First-principles data

At the GGA-PBEsol level, the (100) facet of W$_4$Ir$_4$In$_3$Ga (P$\bar{4}$3m, No. 215) shows a surface energy of 2.3 J/m².
According to r²SCAN, ErGa (Cmcm) has a shear modulus of 51 GPa and a Young's modulus of 125 GPa.